Computed values

LiGaS2 in P3m1 | r²SCAN (remark: or more) | hole mass in the heaviest direction: 50 mₑ
K$_{4}$Bi$_{2}$Si$_{2}$O$_{7}$(CO$_{3}$)$_{2}$ in R$\bar{3}$m | r2SCAN+rVV10 (remark: or more) | hole mass in the heaviest direction: 50 mₑ
ordered BaGe$_{1.5}$Si$_{0.5}$O$_{5}$ in P2$_{1}$ | a calculation of effective masses (r2SCAN on HSE06's structure, without spin-orbit coupling) (remark: or more) | hole mass in the heaviest direction: 50 mₑ
K$_{3}$Mn$_{2}$H$_{2}$Cl$_{5}$ in Immm | r2SCAN+rVV10 (remark: or more) | hole mass in the heaviest direction: 50 mₑ
Cs$_{2}$Rb$_{3}$Na$_{2}$Ag$_{8}$V$_{5}$O$_{20}$ in I$\bar{4}$2m | r2SCAN+rVV10 (remark: or more) | hole mass in the heaviest direction: 50 mₑ
Mg9Zn2O10(OH)F in P2/m | r2SCAN+rVV10 (remark: or more) | hole mass in the heaviest direction: 50 mₑ
LiGaAl$_{2}$O$_{2}$N$_{2}$ in P2$_{1}$ | a calculation of effective masses (r2SCAN on HSE06's structure, without spin-orbit coupling) (remark: or more) | hole mass in the heaviest direction: 50 mₑ
Be$_{2}$Si$_{3}$CN$_{4}$ in P$\bar{4}$m2 | a calculation of effective masses (r2SCAN on HSE06's structure, without spin-orbit coupling) (remark: or more) | hole mass in the heaviest direction: 50 mₑ
Ge5O(AsO4)6 in R-3c | r2SCAN+rVV10 (remark: or more) | hole mass in the heaviest direction: 50 mₑ
Mg$_{2}$ZnBeTe$_{4}$ in Pc | r2SCAN+rVV10 | hole mass in the heaviest direction: 1.24 mₑ | holes' distance to the next band at their edge: 0.00 eV | holes' least distance to the next band, among the states near their edge: 0.00 eV | distance from the holes' edge to the other spin's: 0.00 eV
SrZnO$_{2}$ in Pnma | r²SCAN | hole mass in the heaviest direction: 44.61 mₑ | holes' distance to the next band at their edge: 0.01 eV | holes' least distance to the next band, among the states near their edge: 0.00 eV | distance from the holes' edge to the other spin's: 0.00 eV
NaPrO$_{2}$ in I4$_{1}$/amd | r2SCAN+rVV10 (remark: or more) | hole mass in the heaviest direction: 50 mₑ
Ca$_{3}$PbCdS$_{5}$ in Cm | r²SCAN | hole mass in the heaviest direction: 10.54 mₑ | holes' distance to the next band at their edge: 1.11 eV | holes' least distance to the next band, among the states near their edge: 0.96 eV | distance from the holes' edge to the other spin's: 0.00 eV
Ca$_{4}$MgSn$_{5}$F$_{30}$ in P$\bar{1}$ | r²SCAN (remark: or more) | hole mass in the heaviest direction: 50 mₑ
LiGa$_{3}$O$_{2}$N$_{2}$ in Pmc2$_{1}$ | a calculation of effective masses (r2SCAN on HSE06's structure, without spin-orbit coupling) (remark: or more) | hole mass in the heaviest direction: 50 mₑ
MgZn$_{2}$Be$_{3}$Te$_{6}$ in I$\bar{4}$2d | r2SCAN+rVV10 | hole mass in the heaviest direction: 0.53 mₑ | holes' distance to the next band at their edge: 0.01 eV | holes' least distance to the next band, among the states near their edge: 0.00 eV | distance from the holes' edge to the other spin's: 0.00 eV
Na$_{3}$Ni$_{2}$TaO$_{6}$ in C2/m | r2SCAN+U+rVV10 (remark: or more) | hole mass in the heaviest direction: 50 mₑ
GdCu$_{18}$In$_{9}$Ga$_{8}$O$_{36}$ in P$\bar{3}$m1 | r²SCAN | hole mass in the heaviest direction: 10.1 mₑ | holes' distance to the next band at their edge: 0.00 eV | holes' least distance to the next band, among the states near their edge: 0.00 eV | distance from the holes' edge to the other spin's: 0.01 eV
SrGa$_{2}$SeS$_{3}$ in Fddd | r²SCAN | hole mass in the heaviest direction: 2.97 mₑ | holes' distance to the next band at their edge: 0.03 eV | holes' least distance to the next band, among the states near their edge: 0.00 eV | distance from the holes' edge to the other spin's: 0.00 eV
YSnF7 in P21 | r²SCAN (remark: or more) | hole mass in the heaviest direction: 50 mₑ